PdPtAgGa (space group I4/mmm) by SevenNet-0 (machine-learned potential) => cell volume per atom 15.7 Å^3/atom